Computed values

Ge(111) with a single hydrogen atom chemisorbed on each first-layer germanium atom, etch step (*Ge)3GeH + F(g) → (*Ge)3Ge• + HF(g) (F• taking H), in-plane cell area of 1.25 nm² | HSE06-D3(BJ)//r²SCAN+rVV10 (remark: this method missed its lab check on barriers; a lower path may exist; a state is metallic, and so sensitive to the k-mesh; its electronic state is in doubt; no saddle was found; semilocal DFT tends to lower or remove radicals' barriers) | overall barrier (largest rise from any state to a later one, desorption included): 0.00 eV